Calculated properties

[GGA-PBEsol] MgSc₃Ir₂, (110)-oriented slab, thickness: approx. 9 Å, indexing: ordered cell, substitution: Rh for outermost Ir: work function Φ = 3.74 eV